| formula | space group | system | theory | electron affinity [eV] |
|---|---|---|---|---|
| KBaHgSb | F-43m | (110) surface, 8.7 Å film | N12-SX | 2.30 |